DFT results

LaCu2InO4 (C2/m) by SevenNet-0 (machine-learned potential) → lowest optical phonon frequency at Γ (imaginary shown as negative) 75.22 cm⁻¹
RbWN2F (P4/mmm) by r2SCAN → average DOS within approximately ±0.2 eV of the Fermi level 0.317 states/eV per atom
TaNb5C6 (P-6), +2% (0001) biaxial strain, out-of-plane dimension fixed by PBE → average DOS within approximately ±0.4 eV of the Fermi level 0.543 states/eV per atom
LaFeSc2O6 (I-42m) by PBE (remark: not the ground state) → magnetic moment per atom 0.5 μB per atom
hexagonal close-packed nickel, under 4.5 GPa by LDA → calculated energy gap 0.0 eV [experimental value: Ni (Fm-3m) at ambient pressure: band gap 0 eV (a metal, no gap)]
SnSiO4 (C2221) by PBE+D3(BJ) → reciprocal of the direction-averaged inverse hole effective mass 3.944 mₑ
Mg2ZrSnO6 (P4/mmm) by WC (remark: doubtful: it includes the strain energy of another functional's geometry) → ΔHf -2.0 eV atom⁻¹
Ba2NbSnO6 (P4/mmm) by PBE (remark: doubtful) → average DOS within approximately ±0.2 eV of the Fermi level 0.242 states/eV per atom
Hf3NbO8 (Amm2), (001) plane strained biaxially by +2.25% by PBE (remark: doubtful) → average DOS within approximately ±0.4 eV of the Fermi level 0.298 states/eV per atom
CaCO3 (calcium carbonate) (Pnma) by AM05 → calculated energy gap 4.7 eV
Ag6ZnTl (P4/mmm) by PBE → crystallographic density Dx 10.28 g/cm3, mean NN distance 2.894 Å, lattice parameter along the a axis 4.204 Å, lattice parameter c 8.381 Å, average distance from the Tl site to its 12 nearest neighbors 3.038 Å
Sc2O2Se (I4/mmm) by MACE-MPA-0 (machine-learned potential) → B0 85 GPa